Simulation summary

Task: estimate the r2SCAN+U shifted to the HSE06 gap result for TaMnO₅ (space group Pnma, No. 62).
Answer: lowest photon energy with direct absorption coefficient α_dir ≥ 1 μm⁻¹ 2.95 eV, calculated energy difference ΔE (absorption onset minus band gap) 0.09 eV, lowest photon energy with direct absorption coefficient α_dir ≥ 10 μm⁻¹ 3.09 eV, coefficient of direct absorption for 589 nm light 0.00 per μm and ideal PCE at 0.5 μm absorber thickness (direct transitions only) 5.2 %

Task: estimate the r2SCAN+rVV10 shifted to the HSE06 gap result for C₁₀H₁₀Cl₂N₂O (space group P1̄, No. 2).
Answer: lowest photon energy with direct absorption coefficient α_dir ≥ 1 μm⁻¹ 4.86 eV, calculated energy difference ΔE (absorption onset minus band gap) 0.10 eV, lowest photon energy with direct absorption coefficient α_dir ≥ 10 μm⁻¹ 5.07 eV, coefficient of direct absorption for 589 nm light 0.00 per μm and ideal PCE at 0.5 μm absorber thickness (direct transitions only) 0.0 %

Task: estimate the r2SCAN shifted to the HSE06 gap result for Ti₄LaSr₂NaO₁₂ (space group P4̄2m, No. 111).
Answer: lowest photon energy with direct absorption coefficient α_dir ≥ 1 μm⁻¹ 3.80 eV, calculated energy difference ΔE (absorption onset minus band gap) 0.41 eV, lowest photon energy with direct absorption coefficient α_dir ≥ 10 μm⁻¹ 4.07 eV, coefficient of direct absorption for 589 nm light 0.00 per μm and ideal PCE at 0.5 μm absorber thickness (direct transitions only) 0.4 %

Q: What does r2SCAN shifted to the HSE06 gap give for RbO₂H₂F (space group P4̄2₁m, No. 113)?
A: The lowest photon energy with direct absorption coefficient α_dir ≥ 1 μm⁻¹ is 6.70 eV, the calculated energy difference ΔE (absorption onset minus band gap) is 0.07 eV, the lowest photon energy with direct absorption coefficient α_dir ≥ 10 μm⁻¹ is 9.93 eV, the coefficient of direct absorption for 589 nm light is 0.00 per μm and the ideal PCE at 0.5 μm absorber thickness (direct transitions only) is 0.0 %.

Task: estimate the r2SCAN shifted to the HSE06 gap result for PbSeO₄ (space group I4₁/a, No. 88).
Answer: lowest photon energy with direct absorption coefficient α_dir ≥ 1 μm⁻¹ 4.67 eV, calculated energy difference ΔE (absorption onset minus band gap) 0.21 eV, lowest photon energy with direct absorption coefficient α_dir ≥ 10 μm⁻¹ 4.87 eV, coefficient of direct absorption for 589 nm light 0.00 per μm and ideal PCE at 0.5 μm absorber thickness (direct transitions only) 0.0 %

Task: estimate the r2SCAN+rVV10 shifted to the HSE06 gap result for C22H30MnN12O8 (space group P-1).
Answer: lowest photon energy with direct absorption coefficient α_dir ≥ 1 μm⁻¹ 3.97 eV, calculated energy difference ΔE (absorption onset minus band gap) 0.41 eV, lowest photon energy with direct absorption coefficient α_dir ≥ 10 μm⁻¹ 5.36 eV, coefficient of direct absorption for 589 nm light 0.00 per μm and ideal PCE at 0.5 μm absorber thickness (direct transitions only) 0.2 %

Q: What does r2SCAN+U shifted to the HSE06 gap give for Gd2CrSbO7 (space group Imma)?
A: The lowest photon energy with direct absorption coefficient α_dir ≥ 1 μm⁻¹ is 4.44 eV, the calculated energy difference ΔE (absorption onset minus band gap) is 1.10 eV, the lowest photon energy with direct absorption coefficient α_dir ≥ 10 μm⁻¹ is 5.53 eV, the coefficient of direct absorption for 589 nm light is 0.00 per μm and the ideal PCE at 0.5 μm absorber thickness (direct transitions only) is 0.0 %.

Q: What does r2SCAN shifted to the HSE06 gap give for KC₂N₃ (space group P2₁/c, No. 14)?
A: The lowest photon energy with direct absorption coefficient α_dir ≥ 1 μm⁻¹ is 5.09 eV, the calculated energy difference ΔE (absorption onset minus band gap) is 0.08 eV, the lowest photon energy with direct absorption coefficient α_dir ≥ 10 μm⁻¹ is 5.12 eV, the coefficient of direct absorption for 589 nm light is 0.00 per μm and the ideal PCE at 0.5 μm absorber thickness (direct transitions only) is 0.0 %.

Task: estimate the r2SCAN shifted to the HSE06 gap result for InMnLa₃S₇ (space group P6₃, No. 173).
Answer: lowest photon energy with direct absorption coefficient α_dir ≥ 1 μm⁻¹ 3.15 eV, calculated energy difference ΔE (absorption onset minus band gap) 0.07 eV, lowest photon energy with direct absorption coefficient α_dir ≥ 10 μm⁻¹ 3.63 eV, coefficient of direct absorption for 589 nm light 0.00 per μm and ideal PCE at 0.5 μm absorber thickness (direct transitions only) 3.0 %

Q: What does r2SCAN+U shifted to the HSE06 gap give for SnCoMgO₄ (space group Imma, No. 74)?
A: The lowest photon energy with direct absorption coefficient α_dir ≥ 1 μm⁻¹ is 4.16 eV, the calculated energy difference ΔE (absorption onset minus band gap) is 1.29 eV, the lowest photon energy with direct absorption coefficient α_dir ≥ 10 μm⁻¹ is 5.06 eV, the coefficient of direct absorption for 589 nm light is 0.00 per μm and the ideal PCE at 0.5 μm absorber thickness (direct transitions only) is 0.5 %.

Q: What does r2SCAN+U shifted to the HSE06 gap give for Na2TlCeBr6 (space group R3)?
A: The lowest photon energy with direct absorption coefficient α_dir ≥ 1 μm⁻¹ is 5.39 eV, the calculated energy difference ΔE (absorption onset minus band gap) is 0.83 eV, the lowest photon energy with direct absorption coefficient α_dir ≥ 10 μm⁻¹ is 6.85 eV, the coefficient of direct absorption for 589 nm light is 0.00 per μm and the ideal PCE at 0.5 μm absorber thickness (direct transitions only) is 0.0 %.

Q: What does r2SCAN+U shifted to the HSE06 gap give for CeCaNaF₆ (space group P3, No. 143)?
A: The lowest photon energy with direct absorption coefficient α_dir ≥ 1 μm⁻¹ is 5.52 eV, the calculated energy difference ΔE (absorption onset minus band gap) is 0.69 eV, the lowest photon energy with direct absorption coefficient α_dir ≥ 10 μm⁻¹ is 9.36 eV, the coefficient of direct absorption for 589 nm light is 0.00 per μm and the ideal PCE at 0.5 μm absorber thickness (direct transitions only) is 0.0 %.